crystal, space group, case, functional, result
F6 Ge1 Sr1, Fm-3m, -, PBEsol+D3(BJ)-ATM, Poisson's ratio (Hill average) 0.334
L11 PtCu, R-3m, biaxially strained by +1.6% in the (10-10) plane, GGA-PBEsol, "density of states within about 0.2 eV of the Fermi level 0.423 states/eV per atom; mean Fermi velocity 7.463 10⁵ m/s; energy relative to the unstrained cell 7.471 meV/atom; mean in-plane stress, positive in tension 5.620 GPa"